r²SCAN+rVV10 gives the Be₃ZnTe₄(100) surface (space group P-43m, #215) a surface formation energy of 0.76 J/m².